Computed values

cubic Ba<sub>2</sub>CePuO<sub>6</sub> [Fm-3m, No. 225] was studied in HSE06, where its theoretical bandgap equals 2.7 eV.
AgCuPS4 [I-4] (+0.75% biaxial strain in the (001) plane) was studied in PBEsol (remark: doubtful: the average over energy may be far from the value at the Fermi level itself, and can even change the other way), where its N(E) within ~0.2 eV of E<sub>F</sub> equals 0.635 states/eV per atom.
Within HISS, orthorhombic Mn<sub>2</sub>PtAl<sub>3</sub> [Pmmm, No. 47] (spins up-up-down-down) (remark: doubtful: it relaxed to a cell whose proportions differ from the given one's by over 8%) is found to have a magnetization M of 0.0 Bohr magnetons per atom.
Within HSE06+D3, triclinic C<sub>4</sub>H<sub>6</sub>O<sub>2</sub>S<sub>2</sub> [P-1, No. 2] (at 1.5 GPa) is found to have a theoretical minimum direct band gap of 3.861 eV.
rhombohedral Fe<sub>3</sub>Zn [R-3m, No. 166] (spins ferromagnetic) was studied in r2SCAN, where its E<sub>form</sub> equals 0.1 eV atom⁻¹.
Within HSE06, tetragonal HfTi<sub>2</sub>Zn<sub>3</sub> [P4/mmm, No. 123] is found to have an E<sub>form</sub> of -0.2 eV atom⁻¹.
orthorhombic CrRuP [Pnma, No. 62] (at 5 GPa) was studied in r2SCAN, where its magnetization M equals 0.0 Bohr magnetons per atom.
La3Cu4Sn4 [I-43m] was studied in PET-OMat-S (machine-learned potential), where its E<sub>form</sub> equals -0.4 eV atom⁻¹.